We ran hybrid DFT (HSE06) on the yttrium gold germanide Y3Au2Ge4 (C2/m) (remark: doubtful: it includes the strain energy of another functional's geometry) and found that its ΔHf is -0.82 eV atom⁻¹.
We ran DFT (PBEsol) on the P_{Te} defect in titanium monotelluride (Pnma) (1/16 substitution) and found that its substitutional energy is -0.51 eV.
We ran DFT (PBEsol) on InAl2NP2 (Imm2) and found that its B0 is 100 GPa.
When the indium aluminum telluride InAlTe3 (R3m) is calculated with optB88-vdW, the ΔHf is -0.34 eV atom⁻¹.
When La2Cu2O5 (Pbam) is calculated with DFT (PBEsol), the electronic density of states near the Fermi level (within about 0.4 eV) is 0.245 states/eV per atom.
When the (11-20) face of Cu2AsCl (P3m1) (slab thickness = 10.0 Å) is calculated with BLYP (remark: doubtful), the electronic density of states near the Fermi level (within about 0.2 eV) is 0.337 states/eV per atom.
We ran DFT (PBEsol) on Se substituting for Mg (6-fold site) in Mg2SiO4 (Cmc21) (1 in 20) and found that its substitutional energy is 7.72 eV.
When CuHg2GaTe3S (Cm) is calculated with PBEsol+D3(BJ) (remark: doubtful: it includes the strain energy of another functional's geometry), the ΔHf is -0.17 eV atom⁻¹.
When the V_{Ge}[0] defect (site 9 of 9) in Sn6Ge9Si (Cm) (32 atoms per supercell, pure elements as reference) is calculated with hybrid DFT (HSE06) (remark: doubtful: it includes the strain energy of another functional's geometry), the formation enthalpy is 2.21 eV.
We ran HSE06+D3 on a sheet of YFBr2 (P63/mmc) (1 layer) and found that its energy of cleavage is 0.15 J m⁻².
We ran BLYP on the (010) face of Cd2SeTe (Pmc2_1) (slab thickness = 7.7 Å) (remark: doubtful: it includes the strain energy of another functional's geometry) and found that its E_surf is 0.10 J m⁻².
When the (010) face of rubidium lithium vanadium sulfide Rb2LiVS4 (Fddd) (slab thickness = 16.3 Å) is calculated with hybrid DFT (HSE06), the EA is 3.51 eV.